Simulation summary

We ran r2SCAN on an N vacancy near the interface of SiO2 on the polar faces of Al0.25Ga0.75N (5.9 Å into the Al0.25Ga0.75N from interface 2, the N face, (000-1), of Al0.25Ga0.75N against SiO2, at a site bonded to 2 Al + 2 Ga, Fermi level at the VBM of Al0.25Ga0.75N, against N2 molecules) (remark: one site in one model; not converged with the cell's size; an unsure charge correction; not checked against measurements) and found that its E^f (q = +3) is 1.40 eV and its E^f (q = +2) is 1.94 eV.
We ran r2SCAN on Sn-for-Si substitution near the SiO$_2$/Si$_3$N$_4$ interface (1.2 Å into the amorphous SiO2 from interface 2, at a site bonded to 1 N + 3 O, Fermi level at the VBM of amorphous Si3N4, against grey Sn and Si) (remark: one site in one model; not checked against measurements) and found that its E^f (q = 0) is 4.24 eV, its E^f (q = -1) is 6.08 eV and its E^f (q = -2) is 8.32 eV.
We ran HSE06 on oxygen interstitial defect in a-In-Ga-O, In/Ga = 3/1 (mean over sites, Fermi level at the conduction band minimum, against ½O$_2$) (remark: a learned potential made the glass; not checked against measurements, and a related check on crystals missed) and found that its defect formation energy E^f[X^q] for q = -2 is -0.31 eV.
When a single Ge vacancy in the near-interface region of GeO$_2$ on (001)-oriented Ge (on the Ge side, 2.1 Å from interface 1, site with 4 Ge nearest neighbors, Fermi level at the Ge valence band maximum, Ge reservoir) is calculated with r2SCAN (remark: one site in one model; not converged with the cell's size; not checked against measurements), the E^f (q = -3) is 2.99 eV.
We ran rev-vdW-DF2 on SiH$_3$SiH$_2$ adsorbed on the Si-terminated Mo$_3$Si(110) surface pre-covered by 4.4 Cl nm⁻² (in-plane cell area 1.35 nm²) (remark: this method missed its lab check on clean surfaces; the layer rearranges into a higher form than its reference, and a lower one may exist; an adsorbate has partly split; an adsorbed state may be short-lived) and found that its formation energy relative to SiH$_4$(g) and H$_2$(g) is -2.01 eV and its ΔΔE_ads vs. clean surface (positive = weaker binding) is -0.07 eV.
When cyclo[C(CH2CH3)(SiH2)CHCHCHCH] adsorbed on Co/Si-terminated CoSi2(110) is calculated with optB88-vdW//rev-vdW-DF2 (remark: the same calculation in rev-vdW-DF2 missed its lab check), the formation energy (gas-phase references: CH$_4$, SiH$_4$, H$_2$) is 5.30 eV.
When SiH$_2$I adsorbed on the Si-terminated NiSi$_2$(111) surface pre-covered by 6.1 I nm⁻² (in-plane cell area 1.15 nm²) is calculated with RPBE//rev-vdW-DF2 (remark: the same calculation in rev-vdW-DF2 missed its lab check on clean surfaces), the formation energy (gas-phase references: SiH$_4$, HI, H$_2$) is 0.34 eV and the ΔΔE_ads vs. clean surface (positive = weaker binding) is 1.27 eV.
We ran r2SCAN on vacant O site near the boundary between non-crystalline ZrO$_2$ and non-crystalline Al$_2$O$_3$ (z = 4.1 Å into a-Al$_2$O$_3$ (z = 0 at interface 1), bonding neighbors: 3 Al, E$_F$ = 0 at the a-ZrO$_2$ VBM, O$_2$ molecules as chemical potential reference) (remark: one site in one model; a nearby site is lower; a lower state of another sort isn't counted; a lower structure may be missing; not checked against measurements) and found that its E^f (q = +2) is 0.09 eV.
When interstitial Cl in amorphous In-Zn oxide (In:Zn = 1:3) (at a site where it rests at charge -1 as a chloride ion, with Cl bonded to Zn at 2.43 Å, Zn at 2.71 Å, Zn at 2.72 Å, In at 2.79 Å, Fermi level at the conduction band minimum, against ½Cl2) is calculated with r2SCAN (remark: a learned potential made the glass; not checked against measurements; one site in one model; includes a lasting rearrangement of the glass), the defect formation energy E^f[X^q] for q = -1 is -0.29 eV.
We ran HSE06 on the N dopant at the O site of amorphous Ga-Zn-O with cation ratio Ga:Zn = 1:1 (on a threefold O site with Ga (1.86, 1.87 Å) and Zn (1.93 Å) neighbors in the defect-free host, Fermi energy at the conduction band edge, with respect to ½N$_2$ and ½O$_2$) (remark: a learned potential made the glass; not checked against measurements, and a related check on crystals missed; one site in one model) and found that its defect formation energy E^f[X^q] for q = +1 is 6.68 eV and its defect formation energy E^f[X^q] for q = -1 is 3.29 eV.
We ran rev-vdW-DF2 on SiF adsorbed on Si-terminated ZrSi$_2$(021) (c < a < b) (remark: this method missed its lab check) and found that its formation energy (gas-phase references: HF, SiH$_4$, H$_2$) is -1.96 eV.
We ran HISS on In on Si's site near the interface of amorphous SiO2 on amorphous InGaZnO4 (0.9 Å into the amorphous SiO2 from interface 2, at a site bonded to 4 O, Fermi level at the VBM of amorphous InGaZnO4, against tetragonal In and Si) (remark: one site in one model; includes a wider rearrangement of the stack; a hybrid's energy for a metal is a doubtful reference; not checked against measurements) and found that its E^f (q = 0) is 5.93 eV and its E^f (q = -1) is 7.30 eV.
When C2H5 adsorbed on Ir(111) precovered with 1.9 (EtCp) per nm² (1.61 nm² cell) is calculated with rev-vdW-DF2 (remark: this method missed its lab check on clean surfaces), the formation energy relative to CH$_4$(g) and H$_2$(g) is 0.80 eV.
When a single Ge vacancy in the near-interface region of HfO$_2$ on (001)-oriented Ge (3.2 Å into the Ge from interface 1 (upper Ge(001) face against HfO$_2$), 4 Ge-bonded site, E$_F$ at VBM(Ge), Ge reservoir) is calculated with r2SCAN (remark: one site in one model; includes a wider rearrangement of the stack; an unsure charge correction; not checked against measurements), the E^f (q = +4) is 0.77 eV, the E^f (q = +3) is 0.48 eV, the E^f (q = +2) is 0.34 eV and the E^f (q = +1) is 0.76 eV.
We ran HSE06 on a vacancy on the Si sublattice near the nitrided SiO$_2$/4H-SiC interface on the polar faces (1.3 Å into the 4H-SiC from interface 2, the C face, (000-1), of 4H-SiC against nitrided SiO2, at a site bonded to 2 C + 2 N, Fermi level at the VBM of 4H-SiC, against Si) (remark: one site in one model; the defect moves or rebonds away from this site; includes a wider rearrangement of the stack; not converged with the cell's size; not checked against measurements) and found that its E^f (q = +2) is 1.52 eV and its E^f (q = +1) is 3.17 eV.
We ran RPBE//rev-vdW-DF2 on HCO(ads) on I-precovered Mo(321) with an I areal density of 5.4 × 10^14 cm⁻² (in-plane cell area 1.11 nm²) (remark: the same calculation in rev-vdW-DF2 missed its lab check on clean surfaces) and found that its formation energy (gas-phase references: CH$_4$, H$_2$O, H$_2$) is 1.95 eV and its ΔΔE_ads vs. clean surface (positive = weaker binding) is 1.06 eV.